| compound | symmetry | theory | result |
|---|---|---|---|
| hexagonal YScAu | P-62m, hexagonal | DFT-r2SCAN | zz component of the Y electric-field-gradient tensor in its principal axis system 3.56 ×10²¹ V/m²; Y quadrupolar asymmetry parameter ηQ 0.54; zz component of the Sc electric-field-gradient tensor in its principal axis system -0.89 ×10²¹ V/m²; Sc quadrupolar asymmetry parameter ηQ 0.03; magnitude of the Sc quadrupole coupling constant 4.72 MHz; maximum scandium nuclear quadrupole resonance (NQR) frequency 1.01 MHz |
| MnGaAlSe4 | I-4 | r2SCAN+rVV10 | zz component of the Se electric-field-gradient tensor in its principal axis system -16.9 ×10²¹ V/m²; Se quadrupolar asymmetry parameter ηQ 0.93 |
| monoclinic La5Re2O12 | C2/m, monoclinic | DFT-r2SCAN | zz component of the Re electric-field-gradient tensor in its principal axis system 27.8 ×10²¹ V/m²; Re quadrupolar asymmetry parameter ηQ 0.55; magnitude of the Re quadrupole coupling constant 1303 MHz; maximum rhenium nuclear quadrupole resonance (NQR) frequency 371 MHz |
| monoclinic Ba4GeSeBr2 | P2/m, monoclinic | r2SCAN+rVV10 | zz component of the Ge electric-field-gradient tensor in its principal axis system 2.58 ×10²¹ V/m²; Ge quadrupolar asymmetry parameter ηQ 0.04; magnitude of the Ge quadrupole coupling constant 12.2 MHz; maximum germanium nuclear quadrupole resonance (NQR) frequency 2.04 MHz; zz component of the Se electric-field-gradient tensor in its principal axis system -3.16 ×10²¹ V/m²; Se quadrupolar asymmetry parameter ηQ 0.81 |
| orthorhombic YSc2Al | Immm, orthorhombic | DFT-r2SCAN | zz component of the Al electric-field-gradient tensor in its principal axis system -0.45 ×10²¹ V/m²; Al quadrupolar asymmetry parameter ηQ 0.65; magnitude of the Al quadrupole coupling constant 1.59 MHz; maximum aluminum nuclear quadrupole resonance (NQR) frequency 0.447 MHz |
| cubic Bi2Co2O7 | Fd-3m, cubic | r2SCAN+U | zz component of the Bi electric-field-gradient tensor in its principal axis system -3.24 ×10²¹ V/m²; Bi quadrupolar asymmetry parameter ηQ 0.00; magnitude of the Bi quadrupole coupling constant 33.1 MHz; maximum bismuth nuclear quadrupole resonance (NQR) frequency 5.51 MHz; zz component of the Co electric-field-gradient tensor in its principal axis system -1.05 ×10²¹ V/m²; Co quadrupolar asymmetry parameter ηQ 0.00 |
| Rb3MgCd2F9 | P-3m1 | DFT-r2SCAN | zz component of the Mg electric-field-gradient tensor in its principal axis system 0.106 ×10²¹ V/m²; Mg quadrupolar asymmetry parameter ηQ 0.00; magnitude of the Mg quadrupole coupling constant 0.512 MHz; maximum magnesium nuclear quadrupole resonance (NQR) frequency 0.154 MHz; zz component of the Cd electric-field-gradient tensor in its principal axis system -0.43 ×10²¹ V/m²; Cd quadrupolar asymmetry parameter ηQ 0.00 |
| trigonal CrNiSb2 | P-3m1, trigonal | DFT-r2SCAN | zz component of the Cr electric-field-gradient tensor in its principal axis system -3.16 ×10²¹ V/m²; Cr quadrupolar asymmetry parameter ηQ 0.00; magnitude of the Cr quadrupole coupling constant 11.5 MHz; maximum chromium nuclear quadrupole resonance (NQR) frequency 5.73 MHz; zz component of the Ni electric-field-gradient tensor in its principal axis system -1.38 ×10²¹ V/m²; Ni quadrupolar asymmetry parameter ηQ 0.00 |
| Tl2AgPbBr5 | Cmc21 | r2SCAN+rVV10 | zz component of the Ag electric-field-gradient tensor in its principal axis system 8.51 ×10²¹ V/m²; Ag quadrupolar asymmetry parameter ηQ 0.39; zz component of the Pb electric-field-gradient tensor in its principal axis system 3.92 ×10²¹ V/m²; Pb quadrupolar asymmetry parameter ηQ 0.20 |
| trigonal KLiWBr6 | P-31c, trigonal | r2SCAN+U+rVV10 | zz component of the K electric-field-gradient tensor in its principal axis system -0.99 ×10²¹ V/m²; K quadrupolar asymmetry parameter ηQ 0.00; magnitude of the K quadrupole coupling constant 1.44 MHz; maximum potassium nuclear quadrupole resonance (NQR) frequency 0.720 MHz; zz component of the Li electric-field-gradient tensor in its principal axis system 0.00 ×10²¹ V/m²; zz component of the W electric-field-gradient tensor in its principal axis system 29.9 ×10²¹ V/m² |
| CaGaTaO5 | C2/c | DFT-r2SCAN | zz component of the Ca electric-field-gradient tensor in its principal axis system 5.35 ×10²¹ V/m²; Ca quadrupolar asymmetry parameter ηQ 0.16; magnitude of the Ca quadrupole coupling constant 5.27 MHz; maximum calcium nuclear quadrupole resonance (NQR) frequency 1.13 MHz; zz component of the Ga electric-field-gradient tensor in its principal axis system 3.09 ×10²¹ V/m²; Ga quadrupolar asymmetry parameter ηQ 0.45 |
| Sr6Ag16N | Im-3m | DFT-r2SCAN | zz component of the Sr electric-field-gradient tensor in its principal axis system -6.93 ×10²¹ V/m²; Sr quadrupolar asymmetry parameter ηQ 0.00; magnitude of the Sr quadrupole coupling constant 51.1 MHz; maximum strontium nuclear quadrupole resonance (NQR) frequency 8.52 MHz; zz component of the N electric-field-gradient tensor in its principal axis system 0.00 ×10²¹ V/m² |